First-principles data

* polar Pca2₁ HfO2 with cation-site fractions of 3.12% Mg and 3.12% Mo, 0 GPa, one Hf30MgMoO64 quasirandom supercell, spatially uniform +P to −P switching, tetragonal pathway: HSE06 on r2SCAN+rVV10 geometries (remark: not checked against measurements) ΔEsw (switching barrier) 53.4 meV per formula unit
* gas-phase oxidative addition Rh(EtCp)(CO) + HF → RhH(EtCp)F(CO): ωB97X-D3(BJ) separation in the product of the fluorine and hydrogen atoms whose bond was cleaved 2.42 angstrom, residual F···H Mayer bond order in the product after cleavage of that bond 0.00, r(Rh–F) for the bond formed in the product 1.98 angstrom, Rh–F Mayer bond order in the product (new bond) 0.65, r(Rh–H) for the bond formed in the product 1.54 angstrom, Rh–H Mayer bond order in the product (new bond) 0.86
* Hf0.5Zr0.5O2 in the centrosymmetric orthorhombic Pbcn structure with tantalum substituting for 12.5% of the cations and nitrogen for 6.25% of the anions, σ = 0, single SQS configuration, Hf14Zr14Ta4O60N4: r2SCAN+rVV10 effective coordination number of Ta 5.5, average length of bonds to Ta 1.998 angstrom, effective coordination number of Hf 5.8, average length of bonds to Hf 2.083 angstrom, effective coordination number of Zr 5.7, average length of bonds to Zr 2.098 angstrom
* amorphous In-Zn-O with In:Zn = 5:1, O atom (bonded to 3 In and 1 Zn at 2.07 to 2.19 Å), undefected host, quenched structure no. 4: DFT (r2SCAN) (remark: such values missed their lab check; a learned potential made the glass) C_Q(¹⁷O) 1.88 MHz, ηQ 0.72
* α-quartz SiO2(0001) covered with geminal silanols at a density of 9.7 nm⁻², band of the O-H stretch of hydrogen-bonded OH bonded to Si (the lower in wavenumber of 2 such; 4 modes per cell) at the reacting site before the step O-H* + HfCl4 → O-HfCl3* + HCl, 1.4 nm² per periodic cell: rev-vdW-DF2 avg. bond length (stretching bonds) 0.993 angstrom
* polar orthorhombic HfO2 [Pca2_1, #29], F_O-N_O, charge state -1, total spin 1/2, O sites with CN = 3 (avg. O–Hf 2.10 Å) and CN = 4 (avg. 2.18 Å), point group ≈ C1: DD-PBE0 on HSE06 geometries (remark: this charge is never the stable one; the electron may be partly the host's own) total fluorine spin population 0.01 electrons, total hafnium spin population 0.64 electrons, total nitrogen spin population 0.00 electrons, total oxygen spin population 0.35 electrons
* amorphous Ga-Zn-O with Ga:Zn = 5:1, O atom (neighbours Ga at 1.81 Å (which has 4 O), Ga at 1.89 Å (5 O), Ga at 2.03 Å (5 O); 2.26 Å from the defect) at an O vacancy (charge +2; the missing O was bonded to 3 Ga; nearest metals Ga at 2.2 Å, Ga at 2.5 Å, Ga at 2.6 Å, Ga at 3.1 Å and Zn at 3.1 Å): LAK ΔSCF on r2SCAN geometries (remark: not checked against measurements; a learned potential made the glass; without the cell's charged background, about 0.2 eV higher per unit of positive charge) core-electron binding energy shift ΔCEBE of O 1s from the O mean in the defect-free film 0.45 eV
* reaction NiCp(NO)* → Ni(cyclo[CCHCHCHCH])(NO)* + H* on Ni/Si-terminated NiSi(111) precovered with 2.6 Si per nm², slab cell with a surface area of 1.16 nm²: harmonic transition-state theory on RPBE//rev-vdW-DF2 (remark: may be too fast, as any rise to the separated fragments isn't counted) log10 of the reaction probability per gas-surface collision at 300 °C -13.1